With DFT (r2SCAN), we obtain for MgNi3Ge2 (P63/mmc) a real part of the dielectric function at 633 nm of -3.5 and a dielectric loss factor ε″ at 633 nm wavelength of 16.

With DFT (r2SCAN), we obtain for Ag₄Zn (Immm) a real part of the dielectric function at 633 nm of -17 and a dielectric loss factor ε″ at 633 nm wavelength of 3.8.

With DFT (r2SCAN), we obtain for ScRh3Ge2 (P63/mmc) a real part of the dielectric function at 633 nm of 2.3 and a dielectric loss factor ε″ at 633 nm wavelength of 16.

Calculations on Sr2Au4Zn3Ge (P-4m2) with DFT (r2SCAN) yield a real part of the dielectric function at 633 nm of -17 and a dielectric loss factor ε″ at 633 nm wavelength of 20.